Q: What does RPBE ΔSCF on r2SCAN+rVV10 geometries give for a C atom (bonded to 2 C and N) of intact adsorbed aniline on clean RuAl(110) slab (coverage 1.00 per nm²) (remark: not checked against measurements)?
A: The core-level C 1s binding-energy shift (relative to C bonded to N and 2 C in gaseous aniline, after adding the adsorbate-free surface's work function) is -1.35 eV.